Calculated properties

orthorhombic Cs2CoTiS4 (Fddd) / r2SCAN+rVV10 / net magnetic moment μ 0.0 μB per atom
trigonal Rb3Am(PO4)2 (P-3m1) / HSE06 hybrid DFT / computed min. direct gap 3.51 eV